Calculated properties

When the etch step NF3(g) → F (on 1 Si) + NF2 (on 1 Si) (NF3 breaking its N-F bond) on clean Si(100)-p(2×2) with buckled dimers (1.18 nm² surface cell) is calculated with rev-vdW-DF2//r2SCAN+rVV10 (remark: not checked against measurements), the energy barrier from the adsorbed state is 0.01 eV, the TS energy relative to separated reactants is -0.19 eV, the energy barrier for the back reaction is 4.28 eV and the overall barrier (largest rise from any state to a later one) is 0.01 eV.

We ran ωB97M-V//r2SCAN+rVV10 with a CCSD(T) cluster correction on the reaction O-SiH2I* + NH3 → O-SiH2(NH2)* + HI (co-reactant's ligand exchange; following O-H* + SiH2I2 → O-SiH2I* + HI; the grafted Si is bonded to one O of the surface) on α-cristobalite SiO2(101) with 4.9 single silanols per nm² (1.63 nm² cell) (remark: r2SCAN+rVV10 missed its lab check on barriers; a lower path may exist; the saddle covers only part of the step) and found that its energy barrier measured from the adsorbed state is 0.66 eV, its transition state energy with respect to the isolated reactants is 0.02 eV, its E_a,rev (from an intermediate) is 0.53 eV and its overall activation energy, largest rise from any state to a later one, with desorption included is 0.66 eV.